Calculated properties

r²SCAN run on SnPb5SeS5 [Pm] finished: harmonic average of the effective mass of holes over crystal directions = 0.135 m0